{"formula": "Cu_Al at the coincidence-site-lattice interface between Al-terminated θ-CuAl2(001) and N-terminated WC-type TaN(0001)", "case": "one antisite atom per 1.08 nm², matched at 3:15 surface cells, rotated by 15°, TaN strained by 0.1% and -3.7%", "xc": "GGA-PBEsol", "remark": "not checked against measurements; an idealized interface, with no sites tried inside the TaN", "minimum segregation energy over all sites, relative to a substitutional site in bulk CuAl2 (negative if bound) [eV]": -0.64}
{"formula": "cyclo[CH(SiI3)CHCHCHCH] adsorbate on the Si/Ti-terminated (131) surface of C54-phase TiSi2 (axis setting a < b < c)", "xc": "optB88-vdW//rev-vdW-DF2", "remark": "the same calculation in rev-vdW-DF2 missed its lab check; some starts fell apart, so it may be short-lived", "binding energy to the surface (negative if bound) [eV]": -2.41, "ΔEf [HI(g)/SiH4(g)/CH4(g)/H2(g) reference] [eV]": 1.31}
{"formula": "NiSi", "sg": "Pnma, No. 62", "case": "randomly distributed Ga_Si substitutional defects, 12.0 per 100 lattice sites, or 24% of the Si sites", "xc": "GGA-PBEsol", "remark": "a cell changed shape, which a film might not allow", "d_min(Ga–Ga) [Å]": 2.65, "shortest Ga–Si distance [Å]": 2.61, "shortest Ga–Ni distance [Å]": 2.29, "d_min(Si–Si) [Å]": 2.54, "shortest Si–Ni distance [Å]": 2.20, "d_min(Ni–Ni) [Å]": 2.50}
{"formula": "amorphous In-Ga-Zn oxide (In:Ga:Zn = 1:3:2)", "case": "In atom (with a share of the trapped electrons; neighbours O at 2.13, 2.16, 2.20 and 2.43 Å; nearest metal Zn at 2.80 Å; 2.62 Å from the defect) at interstitial H (charge -1; as a hydroxyl; nearest metals Zn at 2.3 Å, Zn at 2.4 Å, Ga at 2.6 Å, In at 2.6 Å and In at 3.0 Å)", "xc": "LAK ΔSCF on r2SCAN geometries", "remark": "not checked against measurements; a learned potential made the glass; metals trap two of the electrons, and in HSE06 such forms are almost never as stable as charge +1; without the cell's charged background, about 0.2 eV higher per unit of positive charge", "ΔEB(In 3d) with respect to the pristine-film In average [eV]": -0.38}
{"formula": "rhombohedral LaAlO3", "sg": "R-3c", "case": "interstitial F", "xc": "r2SCAN meta-GGA", "shortest F–Al separation, defect charge +1 [Å]": 1.93, "shortest F–Al separation, defect charge -1 [Å]": 2.05}
{"formula": "rutile TiO2", "sg": "P42/mnm", "case": "Y on Ti's site, net spin 1 μB at charge 0 and 0 μB at charge -1", "xc": "HSE06 + one-dimensional multiphonon theory", "remark": "depends on the cell's size; other routes probably dominate; such values missed their lab check badly, and real capture can be far faster", "σn(T = 300 K) for direct multiphonon capture of an electron at a defect of charge 0 [cm²]": 8.8e-24, "σn(T = 450 K) for direct multiphonon capture of an electron at a defect of charge 0 [cm²]": 8.4e-23, "nonradiative electron capture coefficient at 300 K, direct multiphonon emission, for a center initially in charge state 0 [cm³/s]": 1.1e-16, "activation energy of the electron capture cross-section near 300 K, charge state 0 [eV]": 0.13}
{"formula": "glassy MgSiO3", "case": "reaction Si-O + HBr → Si-Br + H-O of one molecule with one Si-O bond, at one 1.64 Å bond picked for a low transition state, with the attacked Si bonded to 4 O, and the leaving O to 1 Si and 2 Mg at angles of 116° and 134° to the bond", "xc": "r2SCAN+rVV10", "remark": "a learned potential made the glass; other bonds change too; the highest of 2 saddles; a higher saddle may lie on the way", "ZPE correction to the TS energy (relative to the gas-phase molecule and the empty glass) [eV]": 0.05}
{"formula": "theta-Al2O3", "case": "Zr_i diffusion, path: the lowest for long-range travel along one line, charge +2", "xc": "r2SCAN meta-GGA", "remark": "a rival form or path lies close; not checked against measurements", "minimum eigenvalue of ΔPij = Pij(saddle) − ⟨Pij(ground state)⟩, averaged over orientations, P being the elastic dipole tensor (positive for expansion) [eV]": -11.5, "middle eigenvalue of ΔP = P_saddle − ⟨P_ground state⟩, with ⟨ ⟩ the average over orientations (positive for lattice expansion) [eV]": -5.8, "largest principal value of the saddle-point elastic dipole tensor relative to the orientationally averaged ground-state dipole tensor (positive for lattice expansion) [eV]": 11.3}
{"formula": "H3PO4-mediated Si–O bond scission in the SiO2 model cluster Si(OH)3-OSi(OH)3 in water", "case": "1 further explicit water, etchant at 1 mol/L, associative path", "xc": "r2SCAN-D4/SMD//B3LYP-D4", "remark": "this method missed its lab check", "Gibbs free energy of the reactant complex relative to the separated reactants at 25 °C [kJ/mol]": -13.0, "relative Gibbs energy of TS1 (Si-O bond forming and H transfer, 25 °C, separated reactants taken as zero) [kJ/mol]": 54.0, "Gibbs free energy of the first intermediate (adduct) relative to the separated reactants at 25 °C [kJ/mol]": 27.3, "free energy at 25 °C of the second activated complex (2 hydrogen transfers) relative to the sum of the individual reactant free energies [kJ/mol]": 62.5, "free energy of intermediate 2 (an adduct) with respect to the isolated reactants at 25 °C [kJ/mol]": 52.4, "ΔG‡ for Si-O bond cleavage via TS3 measured from the separated reactants at 25 °C [kJ/mol]": 60.7}
{"formula": "elementary step CH3OH* → CH3O* + H* on C6H6-covered Mo(110) with 1.7 preadsorbed C6H6 per nm²", "case": "1.75 nm² cell", "xc": "rev-vdW-DF2", "remark": "this method missed its lab check on clean surfaces' barriers; the clean surface's cell may differ in width", "difference in gas-referenced transition-state energy between the covered and clean surfaces (covered − clean) [eV]": 0.14}
{"formula": "In–P bond oxidation in InCl2(H2O)-PH2 (InP cluster model) by aqueous H2O2", "case": "3 further explicit waters, etchant at 1 mol/L, an alternative to the lowest path found, multistep oxidation", "xc": "PBE0-D3(BJ)/SMD//B3LYP-D4", "remark": "this method missed its lab check; the metal has fewer neighbors than in many solids, so may react far more easily than its film; the metal may hold too few waters; ωB97M-V's barriers on metals are below measured ones", "Gibbs free energy barrier at 25 °C (largest rise from the reactants or any preceding minimum) [kJ/mol]": 109.6}
{"formula": "CaF2 (100) surface", "sg": "Fm-3m, No. 225", "case": "fluorite-type structure, 16.3 Å slab, with a stepped cut in a cell of 3.84 × 7.69 Å", "xc": "r2SCAN meta-GGA", "remark": "may depend on the slab's thickness; may be a surface state", "binding energy of the highest occupied state relative to the vacuum level [eV]": 8.63}
{"formula": "amorphous ternary oxide containing indium and gallium in a mole ratio of 1 to 1", "case": "O atom (bonded to 1 In and 2 Ga; 2.97 Å from the defect) at an O vacancy (charge 0; the missing O was bonded to 3 Ga; nearest metals Ga at 1.5 Å, Ga at 1.6 Å, Ga at 2.4 Å, In at 3.4 Å and Ga at 3.4 Å)", "xc": "r2SCAN meta-GGA", "remark": "such values missed their lab check; a learned potential made the glass", "C_Q (e²qQ/h) of ¹⁷O [MHz]": 5.40, "electric-field-gradient (EFG) asymmetry η": 0.72}
{"formula": "F at the Σ5 (210)[001] symmetric tilt grain boundary in bcc W", "case": "one solute atom per 0.90 nm²", "xc": "r2SCAN meta-GGA", "remark": "only its sign was checked against measurements", "change in Griffith work of interfacial separation per solute atom (Rice-Wang, negative if embrittling), solute at the energetically preferred site on either fracture surface [eV]": -3.86, "segregation-induced change in ideal work of fracture per unit area, solute at its most stable site on either fracture surface [J m-2]": -0.69}
{"formula": "NbC", "sg": "Fm-3m, No. 225", "case": "Cr replacing Nb (Cr_Nb)", "xc": "RPBE on r2SCAN geometries", "remark": "not checked against measurements; the ideal crystal is unstable in this method", "heat of solution of chromium (references: bulk Cr and bulk Nb) [eV]": 1.78}
{"formula": "ordered Hf0.5Zr0.5O2", "sg": "Pc, No. 7", "case": "W–Si defect pair (W_Hf–Si_Hf), polar orthorhombic phase, Hf and Zr in alternate (001) planes, charge 0, spin 1, about C1 symmetry, nucleus: O with 1 W at 2.06 Å, 1 Hf at 2.10 Å and 1 Zr at 2.14 Å, 2.06 Å from the atom with the most spin", "xc": "HSE06 hybrid DFT", "¹⁷O HFC principal value Aii (lowest in magnitude) [MHz]": -0.41, "¹⁷O A-tensor eigenvalue of intermediate magnitude [MHz]": 1.00, "largest-magnitude principal value of the ¹⁷O hyperfine tensor [MHz]": 6.90, "core-polarization contribution to the ¹⁷O isotropic hyperfine coupling constant [MHz]": 1.69}
{"formula": "the aqueous cleavage of the Si-N bond of Si(OH)3-NHSi(NH2)3 (a cluster model of silicon nitride) by water", "case": "3 further explicit waters, in pure water, associative path", "xc": "r2SCAN-D4/SMD//B3LYP-D4", "remark": "this method missed its lab check", "free energy of the product complex with respect to the isolated reactants at 25 °C [kJ/mol]": -34.1}
{"formula": "AlMo3", "sg": "Pm-3n, No. 223", "xc": "r2SCAN meta-GGA", "mean net Bader charge per Mo atom [e]": -0.39, "mean net Bader charge per Al atom [e]": 1.18}
{"formula": "MgO", "sg": "Fm-3m, No. 225", "case": "H–Ti defect pair (H_i–Ti_Mg), charge 0, spin 1/2, about Cs symmetry, nucleus: H with 1 Ti at 1.62 Å and 3 Mg at 1.84 to 1.88 Å, part of the defect, 1.62 Å from the atom with the most spin", "xc": "PBEsol on HSE06 geometries", "¹H Fermi contact coupling [MHz]": -45.9, "¹H anisotropic hyperfine constant b (A∥ = a + 2b) [MHz]": 13.5, "spin-up minus spin-down electron count in the atom's Voronoi cell [electrons]": 0.017}
{"formula": "one Pt atom on free-standing monolayer 1H-MoS2 with two S vacancies, one in each face and as close as they can be, at 4% biaxial tension", "xc": "r2SCAN+rVV10", "remark": "this method missed its lab check; may not be converged", "energy at the top of the pass-through barrier, relative to the atom far from the sheet [eV]": -5.69, "transition-state energy of through-layer migration, bulk platinum as reference [eV]": 0.42, "transition-state energy for passing through the sheet, relative to an adatom on the pristine sheet [eV]": -2.29}
{"formula": "V(110)/wz-Al0.75Sc0.25N(0001)/V(110) heterostructure under short-circuit conditions", "case": "8 cation planes thick, ordered alloy with zigzag chains of the rarer cation, bcc V strained to fit the film, single domain", "xc": "LDA on r2SCAN+rVV10 geometries", "remark": "not checked against measurements; the electrode is strained by up to 5.3%; an interface reacted", "electric field in the film perpendicular to the interfaces (positive in the polarisation direction) [MV/cm]": 2.8}
{"formula": "Ru(0001), with a quarter layer of O in hcp hollows (2×2)", "case": "band of the rock of CH3 bonded to N (mixed with the antisymmetric N-C stretch of CH3 bonded to N; the lower in wavenumber of 2 such; 12 modes per cell) at the reacting site after the step Ti(NMe2)4 → Ti(NMe2)3* + NMe2*, 1.0 nm² cell", "xc": "r2SCAN+rVV10", "remark": "such values missed their lab check in r2SCAN+rVV10; the product may have lower forms", "lowest harmonic frequency in the band [cm⁻¹]": 1065, "harmonic vibrational frequency of the band's highest mode [cm⁻¹]": 1150}
{"formula": "α-quartz SiO2", "sg": "P3221, No. 154", "case": "Na–Al defect pair (Na_i–Al_Si), charge -1, spin 1/2, about C1 symmetry, nucleus: O with 1 Si at 1.65 Å, 1 Al at 1.72 Å and 1 Na at 2.19 Å, 1.65 Å from the atom with the most spin", "xc": "DD-PBE0 on HSE06 geometries", "remark": "this charge is never the stable one", "¹⁷O isotropic hyperfine coupling constant [MHz]": -25.1, "axial component of the ¹⁷O hyperfine tensor, (A∥ − A_iso)/2 [MHz]": -3.45, "¹⁷O quadrupole coupling constant [MHz]": -4.58, "spin-up minus spin-down electron count in the atom's Voronoi cell [electrons]": 0.024}
{"formula": "WS2", "case": "W recoil, 2H polytype, bonded to 6 S, 150-atom cell at 0 K, at r2SCAN+rVV10's lattice, kicked about 3° off the line of one of its bonds, towards that neighbour, 3° from pointing at a bonded neighbour, 130° from the c axis, on a line that passes 0.1 Å from the S atom 2.4 Å ahead, one trajectory after a recoil of 27.1 eV", "xc": "HSE06 on r2SCAN geometries", "remark": "not checked against measurements", "excess potential energy ΔE_pot over the pristine lattice at the trajectory's highest-energy snapshot [eV]": 22.49}